Calculated properties

Compound & Symmetry & System & Theory & Remark & Result \\
\hline
Hf$_{2}$TiSnTe$_{5}$S$_{3}$ & Pm & - & rev-vdW-DF2 & - & density of states within about 0.4 eV of the Fermi level 0.405 states/eV per atom; energy of mixing from Hf2TiSnS8 and Hf2TiSnTe8 in the P2/m structure 31.41 meV/atom \\
SrPt$_{2}$Zn$_{3}$ & P6/mmm & La atom occupying a Sr lattice site (LaSr), 1 in every 6 substituted & HSE & - & density of states within about 0.4 eV of the Fermi level 0.326 states/eV per atom \\
CaMgCu & P31m & - & HSE & - & density of states within about 0.4 eV of the Fermi level 0.490 states/eV per atom \\
Sc$_{5}$Ir$_{6}$Sn & C2/m & Nb atom occupying a Sc lattice site (NbSc) (site 2 of 3), 1 in every 10 substituted & AM05 & - & density of states within about 0.4 eV of the Fermi level 0.346 states/eV per atom \\
TaV$_{2}$W$_{3}$ & P4/mmm & - & r²SCAN & - & density of states within about 0.4 eV of the Fermi level 0.806 states/eV per atom \\
Ta$_{8}$B$_{15}$P & P-6m2 & - & HISS & - & density of states within about 0.4 eV of the Fermi level 0.278 states/eV per atom \\
IrNi$_{3}$Se$_{8}$ & P-3m1 & - & GGA-PBEsol & - & density of states within about 0.4 eV of the Fermi level 0.458 states/eV per atom \\
ZrTiSe$_{2}$Te$_{2}$ & - & Br atom occupying a Te lattice site (BrTe) (site 4 of 4) in a sheet, 1 in every 12 substituted & r2SCAN+D3(BJ) & doubtful & density of states within about 0.4 eV of the Fermi level 0.434 states/eV per atom \\
orthorhombic Cu$_{2}$GeSe$_{3}$ & - & Li atom occupying a Ge lattice site (LiGe), 1 in every 5 substituted & rev-vdW-DF2 & - & density of states within about 0.4 eV of the Fermi level 0.374 states/eV per atom \\
LaCu$_{4}$Ga$_{6}$ & P-6m2 & Cd atom occupying a Ga lattice site (CdGa) (12-fold site), 1 in every 18 substituted & GGA-PBEsol & - & density of states within about 0.4 eV of the Fermi level 0.318 states/eV per atom \\
Pt5Sn2 & P4/mmm & Bi substituting for Sn (12-fold site), 12.5% Bi & r²SCAN & - & density of states within about 0.4 eV of the Fermi level 0.286 states/eV per atom \\
Y$_{4}$ZnN$_{3}$ & P6$_{3}$/mmc & neutral N vacancy (VN) (site 1 of 2), supercell size: 48 atoms & r²SCAN & - & density of states within about 0.4 eV of the Fermi level 0.439 states/eV per atom \\
Ni11SbGe4S16 & I-4m2 & - & GGA-PBEsol & - & density of states within about 0.4 eV of the Fermi level 0.698 states/eV per atom \\
Hg2CuTi-type Mn$_{2}$CoGe & - & - & GGA-PBEsol & doubtful & density of states within about 0.4 eV of the Fermi level 0.778 states/eV per atom; spin polarisation near the Fermi level 65.20 %; largest spin moment on one atom 2.640 μB \\
Ta2Nb4Si5 & C2/c & neutral Si vacancy (next to 5 Nb, 3 Si and 2 Ta), 44-atom cell & HSE & - & density of states within about 0.4 eV of the Fermi level 0.379 states/eV per atom \\
Yb$_{2}$Au$_{3}$Sn$_{2}$ & C2/m & neutral Sn vacancy (VSn) (13-fold site), supercell size: 42 atoms & SOGGA & - & density of states within about 0.4 eV of the Fermi level 0.362 states/eV per atom \\
La$_{2}$PdZn$_{4}$Ga$_{3}$ & P-4m2 & neutral Pd-on-Zn antisite defect (PdZn) (site 3 of 3), supercell size: 30 atoms & HSE & - & density of states within about 0.4 eV of the Fermi level 0.356 states/eV per atom \\
Ir2Rh2Zn2AlIn & P-42m & - & DFT-LDA & doubtful & density of states within about 0.4 eV of the Fermi level 0.350 states/eV per atom \\
Nb$_{3}$B$_{4}$ & C2/m & Al atom occupying a B lattice site (AlB) (3-fold site), 1 in every 20 substituted & GGA-PBEsol & - & density of states within about 0.4 eV of the Fermi level 0.300 states/eV per atom \\
Co$_{3}$Si & P6$_{3}$/mmc & Nb atom occupying a Co lattice site (NbCo), 1 in every 18 substituted & TM & - & density of states within about 0.4 eV of the Fermi level 1.092 states/eV per atom \\
RhCo5Pt2 & I4/mmm & neutral Rh-on-Co antisite (next to 6 Co, 4 Pt and 2 Rh), 32-atom cell & GGA-PBEsol & - & density of states within about 0.4 eV of the Fermi level 1.253 states/eV per atom; spin polarisation near the Fermi level -37.41 %; net spin moment of the cell 37.66 μB; largest spin moment on one atom 1.889 μB \\
HfZrNb$_{2}$Si$_{2}$ & I4mm & Al atom occupying a Si lattice site (AlSi) (next to 4 Hf, 4 Nb and 1 Zr), 1 in every 10 substituted & GGA-PBEsol & - & density of states within about 0.4 eV of the Fermi level 0.517 states/eV per atom \\
Ti$_{3}$AlN$_{2}$ MAX phase & - & Mo atom occupying a Ti lattice site (MoTi) (6-fold site), 1 in every 24 substituted & GGA-PBEsol & - & density of states within about 0.4 eV of the Fermi level 0.450 states/eV per atom \\
AgCuAl$_{3}$ & P-3m1 & Pd atom occupying an Ag lattice site (PdAg), 1 in every 8 substituted & HSE & - & density of states within about 0.4 eV of the Fermi level 0.245 states/eV per atom \\
Fe$_{5}$Co$_{3}$B$_{8}$ & Cm & Mo atom occupying a Fe lattice site (MoFe) (site 2 of 4), 1 in every 10 substituted & r²SCAN & doubtful: the cells may be in different spin or electronic states, so their differences needn't come from the stated change & density of states within about 0.4 eV of the Fermi level 0.560 states/eV per atom; spin polarisation near the Fermi level -34.01 %; net spin moment of the cell 18.83 μB; largest spin moment on one atom 2.239 μB \\
ordered Hf$_{0.25}$Zr$_{0.75}$Re$_{2}$ & P3m1 & - & AM05 & - & density of states within about 0.4 eV of the Fermi level 0.924 states/eV per atom \\
Hf2ZrNbS8 & Pm & neutral S interstitial, 24-atom cell & rVV10 & - & density of states within about 0.4 eV of the Fermi level 0.192 states/eV per atom \\
PdNiIn2 & Fm-3m & neutral Pd-on-Ni antisite, 32-atom cell & GGA-PBEsol & - & density of states within about 0.4 eV of the Fermi level 0.424 states/eV per atom \\
Sr$_{2}$Ir$_{3}$AgGa$_{4}$ & P-4m2 & - & GGA-PBEsol & - & density of states within about 0.4 eV of the Fermi level 0.474 states/eV per atom \\
In$_{7}$Ag & P-6m2 & - & GGA-PBEsol & - & density of states within about 0.4 eV of the Fermi level 0.444 states/eV per atom \\
U$_{2}$Rh$_{2}$In & P4/mbm & - & GGA-PBEsol & - & density of states within about 0.4 eV of the Fermi level 2.233 states/eV per atom; spin polarisation near the Fermi level 48.70 %; largest spin moment on one atom 1.176 μB \\
BaTeSe$_{2}$ & P4mm & - & mBEEF & doubtful: the k-mesh, or the interpolation on it, may be too coarse & density of states within about 0.4 eV of the Fermi level 0.113 states/eV per atom \\